Calculated properties

formula & space group & method & result \\
\hline
CdPdF4 & P21/c & PBEsol & frontier d-electron bandwidth W 1.07 eV; largest hopping integral in the frontier d bands 0.187 eV; frontier d-level spread 0.01 eV \\
CuPdTi$_2$ & Pmmn & PBE & net magnetization 0.00 μ_B/atom \\